With optB86b-vdW, we obtain for a parallel-stacked MoSi2N4 bilayer on the sliding path from AbBcBbA BcCaCcB to AbBcBbA CaAbAaC stacking (P_⊥ = 2 GPa, sites bottom → top, anions uppercase) (remark: not checked against measurements) a γ_DW (shear, Frenkel-Kontorova) of 1.928 eV/nm, a tensile domain wall energy (Frenkel-Kontorova model) of 3.233 eV/nm and a Frenkel–Kontorova width of a tensile-type domain wall of 9.62 nm.
Calculations on a bilayer of α-In2Se3-type In2S3, top layer fourfold side down and bottom layer fourfold side up, sliding from AcBbA BcCaB to AcBbA CaAbC stacking (-2% in-plane biaxial strain, sites labeled bottom to top, uppercase for anions and lowercase for cations) with rev-vdW-DF2 (remark: not checked against measurements; a layer's own planes slip at some shifts, so it may keep its form only by symmetry) yield a γ_DW (shear, Frenkel-Kontorova) of 0.628 eV/nm, a tensile domain wall energy (Frenkel-Kontorova model) of 1.168 eV/nm and a Frenkel–Kontorova width of a tensile-type domain wall of 6.89 nm.
Calculations on a bilayer of H-WSTe (Te-W-S from the bottom) on H-WSTe (S-W-Te from the bottom) sliding from AbA BcB to AbA CaC stacking (sites lettered from the bottom, anions in capitals) with r2SCAN+rVV10 (remark: not checked against measurements) yield a γ_DW (shear, Frenkel-Kontorova) of 0.826 eV/nm, a tensile domain wall energy (Frenkel-Kontorova model) of 1.285 eV/nm and a Frenkel–Kontorova width of a tensile-type domain wall of 7.61 nm.
With DFT-LDA, we obtain for an antiparallel bilayer of Bi2Se3 sliding from AbCaB CbAcB to AbCaB AcBaC stacking (atomic planes listed from the bottom, A/B/C for anions and a/b/c for cations) (remark: not checked against measurements) a γ_DW (shear, Frenkel-Kontorova) of 0.982 eV/nm, a tensile domain wall energy (Frenkel-Kontorova model) of 1.634 eV/nm and a Frenkel–Kontorova width of a tensile-type domain wall of 5.00 nm.
With rev-vdW-DF2, we obtain for an antiparallel bilayer of Bi2Te3 sliding from AbCaB CbAcB to AbCaB AcBaC stacking (atomic planes listed from the bottom, A/B/C for anions and a/b/c for cations) (remark: not checked against measurements; sensitive to the choice of valence shells) a γ_DW (shear, Frenkel-Kontorova) of 0.894 eV/nm, a tensile domain wall energy (Frenkel-Kontorova model) of 1.476 eV/nm and a Frenkel–Kontorova width of a tensile-type domain wall of 5.07 nm.